At the r2SCAN+SOC level, Sc2CuAl3 [Cm] shows a near-Fermi-level density of states (DOS, window half-width ≈ 0.2 eV) of 0.623 states/eV per atom. At the MACE-MPA-0 (machine-learned potential) level, ordered Cd1.5Zn0.5CuO3 [C2] shows an isotropic shear modulus μ (Hill approximation) of 7.87 GPa, a modulus of elasticity (Hill average) of 22.85 GPa, a Poisson's ratio (Voigt–Reuss–Hill average) of 0.451, a longitudinal acoustic velocity (polycrystalline average) of 4.230 km s⁻¹, a polycrystalline shear wave velocity of 1.262 km s⁻¹ and a Debye temperature Θ_D from the average sound velocity of 164.9 K. According to mBEEF, CaPtGeSi2 [I4mm] has a volume per atom of 18 A^3/atom. Experimentally, Pd2Si (P-62m) has a formation enthalpy of -240.2 kJ/mol. At the r2SCAN meta-GGA level, hexagonal Pd2Si shows an enthalpy of formation of -0.7 eV/atom.